Computed values

At the r²SCAN level, Rh<sub>7</sub>Ca<sub>4</sub>As<sub>6</sub> (space group #229) shows a density of 7.61 g/cm³, an energy above competing phases of 9 meV/atom, a cohesive energy of 4.66 eV/atom and a states at Fermi level of 0.38 per eV per atom. At the r²SCAN level, CoFe<sub>4</sub>As<sub>4</sub>H (space group #87) shows a density of 7.05 g/cm³, an energy above competing phases of 117 meV/atom, a cohesive energy of 3.74 eV/atom and a states at Fermi level of 0.57 per eV per atom. At the r²SCAN level, Ir<sub>2</sub>La<sub>2</sub>BaH<sub>12</sub>Te (space group #12) shows a density of 6.65 g/cm³, an energy above competing phases of 5 meV/atom and a cohesive energy of 3.80 eV/atom. According to r2SCAN+U, Ti<sub>15</sub>AlO<sub>32</sub> (space group #8) has a density of 3.82 g/cm³ and an energy above competing phases of 29 meV/atom. According to r2SCAN+rVV10, SrSnAs2 (space group C2/c) has a density of 5.08 g/cm³, an energy above competing phases of 45 meV/atom and a cohesive energy of 3.61 eV/atom. According to r²SCAN, SnRhAg<sub>23</sub>Sb<sub>7</sub>O<sub>32</sub> (space group #5) has a density of 7.66 g/cm³, an energy above competing phases of 43 meV/atom, a cohesive energy of 3.64 eV/atom and a states at Fermi level of 0.04 per eV per atom. At the r²SCAN level, MnCa<sub>2</sub>N<sub>2</sub> (space group #12) shows a density of 3.48 g/cm³, an energy above competing phases of 25 meV/atom and a cohesive energy of 4.34 eV/atom. According to r²SCAN, Ti<sub>3</sub>O<sub>3</sub>N<sub>2</sub> (space group #63) has a density of 3.99 g/cm³, an energy above competing phases of 14 meV/atom and a cohesive energy of 6.62 eV/atom.